Relaxed structures from a DFT study of a free-standing 1.33 nm diameter [010] nanowire of IrSi (Pnma); 32 atoms per repeat

They can include metastable forms, forms that only their symmetry keeps from distorting, and reference structures, such as a clean host or a free molecule. Many lattices were held, and may come from another functional.

A wire (16 Ir and 16 Si atoms), relaxed in PBEsol:
32
Lattice="3.2566 0 0 0 24.1 0 0 -12.05 20.8712" pbc="T F F"
Si 2.442 4.857 4.806
Ir 0.814 3.248 5.582
Ir 0.814 8.805 5.736
Ir 0.814 6.058 6.029
Si 2.442 2.158 6.928
Si 2.442 7.795 6.964
Si 0.814 4.275 7.694
Si 0.814 9.901 7.741
Ir 2.442 6.001 8.591
Ir 2.442 0.503 8.671
Ir 2.442 11.489 8.708
Ir 2.442 3.273 9.145
Ir 2.442 8.734 9.21
Si 0.814 1.5 9.983
Si 0.814 7.031 10.032
Si 0.814 12.527 10.047
Si 2.442 -0.477 10.824
Si 2.442 5.019 10.839
Si 2.442 10.55 10.888
Ir 0.814 3.316 11.662
Ir 0.814 8.777 11.726
Ir 0.814 0.561 12.163
Ir 0.814 11.547 12.2
Ir 0.814 6.049 12.28
Si 2.442 2.149 13.13
Si 2.442 7.775 13.177
Si 0.814 4.255 13.908
Si 0.814 9.892 13.943
Ir 2.442 5.992 14.842
Ir 2.442 3.245 15.135
Ir 2.442 8.802 15.289
Si 0.814 7.193 16.065

A wire (16 Ir and 16 Si atoms), relaxed in r2SCAN:
32
Lattice="3.2566 0 0 0 24.1 0 0 -12.05 20.8712" pbc="T F F"
Si 2.442 4.845 4.787
Ir 0.814 3.24 5.568
Ir 0.814 8.813 5.731
Ir 0.814 6.053 6.007
Si 2.442 2.158 6.918
Si 2.442 7.803 6.96
Si 0.814 4.265 7.686
Si 0.814 9.908 7.738
Ir 2.442 6.009 8.593
Ir 2.442 0.493 8.672
Ir 2.442 11.518 8.701
Ir 2.442 3.27 9.131
Ir 2.442 8.753 9.203
Si 0.814 1.475 9.99
Si 0.814 7.037 10.032
Si 0.814 12.54 10.043
Si 2.442 -0.49 10.828
Si 2.442 5.013 10.839
Si 2.442 10.575 10.881
Ir 0.814 3.297 11.668
Ir 0.814 8.78 11.74
Ir 0.814 0.532 12.17
Ir 0.814 11.557 12.199
Ir 0.814 6.041 12.278
Si 2.442 2.142 13.133
Si 2.442 7.785 13.185
Si 0.814 4.247 13.912
Si 0.814 9.892 13.953
Ir 2.442 5.997 14.864
Ir 2.442 3.237 15.14
Ir 2.442 8.81 15.304
Si 0.814 7.205 16.084
